Simulation summary

formula  functional  remark  result
F-43m AlP(100) grown on I4mm Pb<sub>2</sub>ZrTiO<sub>6</sub>(100) [perovskite (110)]  r²SCAN+rVV10  -  work of separation 1.90 J/m²; interface dipole 2.21 eV
P-3m1 Co<sub>2</sub>AlSi<sub>2</sub>(11-20) grown on P4<sub>1</sub>2<sub>1</sub>2 SiO<sub>2</sub>(001)  r²SCAN+rVV10  this method failed a lab check: work of separation  work of separation 1.27 J/m²
Fd-3m C(110) grown on Cmcm MgTi<sub>2</sub>O<sub>5</sub>(001)  r²SCAN+rVV10  -  work of separation 1.78 J/m²; interface dipole 0.65 eV
Fm-3m Li2Se(110) on P3221 SiO2(01-11)  r²SCAN+rVV10  -  work of separation 0.85 J/m²; interface dipole -0.12 eV
P4/nmm CaHI(001) grown on Fd-3m C(100)  r²SCAN+rVV10  -  work of separation 0.31 J/m²; interface dipole -0.16 eV
Fdd2 PdF<sub>4</sub>(010) grown on P2<sub>1</sub>/c ZrO<sub>2</sub>(110)  r²SCAN+rVV10  -  work of separation 1.08 J/m²; interface dipole 4.13 eV
Ni(001) deposited on γ-LiAlO2-structured LiAlO<sub>2</sub>(100)  r²SCAN+rVV10  this method failed a lab check: a work of adhesion's change between two substrates  work of separation 1.35 J/m²; work of adhesion (at most twice the metal's surface energy) 1.35 J/m²
Pm-3m TaIr<sub>3</sub>(100) grown on P-43m Cu<sub>3</sub>TaS<sub>4</sub>(100)  r²SCAN+rVV10  this method failed a lab check: work of separation  work of separation 1.52 J/m²
R3c LiNbO<sub>3</sub>(11-20) grown on P-3m1 CaMg<sub>2</sub>Bi<sub>2</sub>(10-11)  r²SCAN+rVV10  -  work of separation 0.92 J/m²
P2<sub>1</sub>/m NbSe<sub>3</sub>(001) grown on R3m GeTe(11-20)  r²SCAN+rVV10  this method failed a lab check: work of separation  work of separation 0.35 J/m²
P3<sub>1</sub>21 GeO<sub>2</sub>(10-10) grown on Pnma BaBr<sub>2</sub>(001)  r²SCAN+rVV10  -  work of separation 0.37 J/m²; shortest distance across 2.33 Å; interface dipole 0.92 eV
P-4m2 InGaAs<sub>2</sub>(001) [zincblende (100)] grown on I-42d MgGeP<sub>2</sub>(001)  r²SCAN+rVV10  -  work of separation 2.08 J/m²
R-3m RbHoO<sub>2</sub>(10-14) grown on I-42d SiO<sub>2</sub>(110)  r²SCAN+rVV10  -  work of separation 1.22 J/m²; interface dipole -1.57 eV
Fm-3m TiC(100) on P43212 SiO2(001)  r²SCAN+rVV10  this method failed a lab check: work of separation  work of separation 0.81 J/m²
Fm-3m HoTe(100) on P41212 SiO2(001)  r²SCAN+rVV10  this method failed a lab check: work of separation  work of separation 0.95 J/m²
Pm-3m PdCu<sub>3</sub>(100) grown on Fd-3m Bi<sub>2</sub>Ru<sub>2</sub>O<sub>7</sub>(100)  r²SCAN+rVV10  the work of separation missed its lab check  work of separation 1.26 J/m²; contact potential 0.07 eV
P4/nmm LaCuOS(001) grown on P-43m Cu<sub>3</sub>VSe<sub>4</sub>(100)  r²SCAN+rVV10  -  work of separation 1.16 J/m²; interface dipole 0.32 eV
P63/mmc InSe(0001) on Fd-3m C(110)  r²SCAN+rVV10  -  work of separation 0.34 J/m²; interface dipole 0.04 eV
R3c BiAlO<sub>3</sub>(11-20) grown on P2/c YTaO<sub>4</sub>(001)  r²SCAN+rVV10  -  work of separation 1.59 J/m²; interface dipole -2.14 eV
Cmmm Ta<sub>5</sub>B<sub>6</sub>(010) grown on I4/mmm TaNi<sub>2</sub>(001)  r²SCAN+rVV10  -  work of separation 6.17 J/m²; contact potential 0.12 eV
Pm-3m NiAl(110) on P3121 GeO2(10-11)  r²SCAN+rVV10  this method failed a lab check: work of separation  work of separation 1.61 J/m²
Pa-3 PdAs<sub>2</sub>(110) grown on Cmce CoGe<sub>2</sub>(110)  r²SCAN+rVV10  -  work of separation 2.32 J/m²; contact potential 0.20 eV
Bi(0001) deposited on K2NiF4-structured Sr<sub>2</sub>TiO<sub>4</sub>(001)  r²SCAN+rVV10  this method failed a lab check: a work of adhesion's change between two substrates  work of separation 0.41 J/m²; work of adhesion (at most twice the metal's surface energy) 0.41 J/m²; contact angle 71 degrees
I4<sub>1</sub>md NbP(001) grown on F-43m ZnS(100)  r²SCAN+rVV10  this method failed a lab check: work of separation  work of separation 0.55 J/m²